Simulation summary

When a substitutional Cd impurity at the Al site (next to 1 Al) in Ca5Al4 in C2/m (sublattice concentration 1/16) is calculated with PBEsol, the substitutional energy is -0.18 eV.
We ran HSE06 on the (100) surface of Rb2AgPS4 in P-1 (11.5 Å film) and found that its E_surf is 0.22 J/m2.
We ran MACE-MPA-0 (machine-learned potential) on a substitutional Na impurity at the Zr site in HfZr2NbN4 in P4/mmm (sublattice concentration 1/8) and found that its substitutional energy is 2.17 eV.
We ran PBEsol on a substitutional Sn impurity at the Nb site in Zr2Nb3Fe in R-3m (sublattice concentration 1/12) and found that its mean density of states in a window of roughly ±0.4 eV centred on EF is 0.898 states/eV per atom.
When ordered CuIn0.5Al0.5Te2(100) surface in I-42m (9.1 Å thick layer) is calculated with HISS, the ionization energy is 5.23 eV.
We ran r2SCAN on the (001) surface of TaNi in P4/nmm (17.3 Å film) and found that its calculated electronic band gap is 0.00 eV.
When barium fluorosilicate(11-20) surface in R-3m (14.4 Å thick layer) is calculated with LDA, the ionization energy is 8.78 eV.
When Cr substituting for Mn in NaMnO4 in P21/c (1 in 4) is calculated with r2SCAN+rVV10 (remark: doubtful: it relaxed to a cell whose proportions differ from the given one's by over 8%), the substitutional energy is -0.50 eV.
We ran r2SCAN on NiPd3Au2Zn2 in Fmmm and found that its magnetic moment is 0.09 μB per atom.
We ran r2SCAN on ordered Sr0.5Ca0.5Co2Ga2 in F222 and found that its heat of formation is -0.15 eV per atom.
When a neutral Ni interstitial in Co5NiSe8 in I-4m2 (28-atom cell, from the pure elements) is calculated with MACE-MPA-0 (machine-learned potential), the defect formation energy is 0.67 eV.
When Ga2AlBAs4(11-20) surface in R3m (5.8 Å thick layer) is calculated with r2SCAN, the E_surf is 0.65 J/m2.
When NiHfAs2 in P4/nmm is calculated with PET-OMat-S (machine-learned potential), the Hill-averaged shear modulus GH is 42.76 GPa, the Hill-averaged Young's modulus is 115.6 GPa, the elastic modulus C11 is 180.4 GPa, the elastic modulus C12 is 89.32 GPa, the elastic modulus C13 is 119.8 GPa and the elastic modulus C33 is 147.4 GPa.
When a (111) film of V (about 8 Å thick) is calculated with rVV10+SOC, the mean density of states in a window of roughly ±0.2 eV centred on EF is 1.505 states/eV per atom.
We ran HSE06 on Hf2NbC3 in P-3m1 and found that its mean density of states in a window of roughly ±0.4 eV centred on EF is 0.196 states/eV per atom.
When a substitutional As impurity at the Ge site in La2GeI2 in R-3m (sublattice concentration 1/7) is calculated with r2SCAN+D3(BJ)-ATM (remark: doubtful), the substitutional energy is -1.85 eV.
When Zr2Ni3Sn2(11-20) surface in R3m (8.7 Å thick layer) is calculated with PBEsol, the workfunction is 4.15 eV.
When Ta2VO6 in C2/m is calculated with HSE06, the unit-cell parameter a is 9.886 Å, the unit cell dimension b is 3.746 Å, the c is 6.830 Å, the crystal density is 7.460 g/cm3, the avg. NN distance rNN is 1.894 Å and the lattice parameter β (conventional cell) is 116.4 °.
We ran HSE06 on Ag2CuAl2(010) surface in Imm2 (3.8 Å thick layer) (remark: doubtful) and found that its mean density of states in a window of roughly ±0.2 eV centred on EF is 0.308 states/eV per atom.
We ran PBEsol on a substitutional W impurity at the Ti site in L12 titanium trialuminide (12.5% W doping) and found that its mean density of states in a window of roughly ±0.4 eV centred on EF is 0.596 states/eV per atom.
We ran HSE06 on a substitutional Ta impurity at the Y site in orthorhombic perovskite lanthanum yttrium oxide (sublattice concentration 1/8) and found that its calculated widest gap in the density of states around EF is 4.206 eV, its calculated HOMO-LUMO energy gap ΔEHL is 1.544 eV, its total magnetic moment per cell is 2 μB and its largest local magnetic moment (spin contribution) is 1.188 μB.
When a neutral Si-on-Ge antisite defect in ordered Sn0.5Ge0.25Si0.25 in I-42d (32-atom simulation cell, with respect to the elemental phases) is calculated with PET-OMAD-S (machine-learned potential), the defect formation energy is 0.22 eV.
We ran PBE0 on a neutral vacancy on the O sublattice in Ba2MgSeO6 in Fm-3m (40 atoms per supercell) and found that its calculated widest gap in the density of states around EF is 3.007 eV and its calculated HOMO-LUMO energy gap ΔEHL is 3.007 eV.
When a substitutional Pt impurity at the Pd site (next to 2 Al, 7 Pd and 4 Sc) in Sc2Pd5Al in Pbam (sublattice concentration 1/20) is calculated with r2SCAN, the mean density of states in a window of roughly ±0.4 eV centred on EF is 0.495 states/eV per atom.
We ran PET-OMat-S+D3(BJ) (machine-learned potential) on a sheet of WMoSSe3 in P21/m (1 layer) and found that its heat of formation is -0.60 eV per atom.
We ran LDA on a 2D slab of WReS2Se2 in Cm (1 ML) and found that its energy of cleavage is 0.24 J/m2.
We ran HSE06 on lanthanum tantalate(101) surface in I4_1/a (14.6 Å thick layer) and found that its ionization energy is 6.16 eV.
We ran HSE06 on the (110) surface of RuFeP4 in P2/m (12.2 Å film) and found that its ionization energy is 5.05 eV.
We ran vdW-DF on IrPdSi2 in Pmc21 (remark: doubtful: it includes the strain energy of another functional's geometry) and found that its heat of formation is -0.43 eV per atom.
When a substitutional Pb impurity at the In site (next to 4 As) in In2Al5P2As5 in Cm (sublattice concentration 1/6) is calculated with PBEsol, the substitutional energy is 1.40 eV.
When ordered In0.4Ga0.6Sb(100) surface in I-4m2 (4.4 Å thick layer) is calculated with HSE06, the ionization energy is 5.07 eV.
We ran r2SCAN on Rb2SnBr5Cl in I4mm and found that its mean electronic dielectric constant ε∞ is 3.124 and its mean long-wavelength refractive index is 1.768.